Calculated properties

Mo (Im-3m), Al-N pair (Al on Mo's site and interstitial N), 108-site supercell, 3.53 Å apart, sharing 2 host neighbours, N beside 6 Mo by r²SCAN → minimum N-Mo distance 1.94 angstrom